Simulation summary

HSE06 hybrid DFT predicts that Cd on In's site in bixbyite In2O3 (Ia-3) (charge +1, spin 1, on the In site with 6 O at a mean 2.19 Å, about C2 symmetry, nucleus: In with 6 O at 2.13 to 2.22 Å, 4.33 Å from the atom with the most spin, mean of 2 alike) (remark: a lower, rearranged state exists) has a ¹¹⁵In nuclear quadrupole coupling constant of -109 MHz, an EFG asymmetry parameter η of 0.71, a Voronoi spin population of the atom of -0.001 electrons, an atomic s spin population ρs (PAW sphere) of -0.002 electrons, an integrated p spin density inside the atomic PAW sphere of -0.001 electrons and a d-projected spin magnetization within the atom's PAW sphere of 0.002 electrons.